We ran PBEsol on a (100) film of MnAl (about 8 Å thick (on the ordered crystal's own axes), with In for the outermost Al) and found that its mean nearest-neighbour (NN) spacing is 2.584 Å, its thickness t measured between outermost atomic centres is 7.702 Å and its separation between a replacement atom and the closest atom in the rest of the thin film is 2.738 Å.